DFT results

DFT (PBEsol) run on monoclinic VNbO4 in C2/c, #15, neutral missing O atom (3-fold site), 24-atom host supercell, chemical potentials taken from the elemental phases finished: E_form = 4.6 eV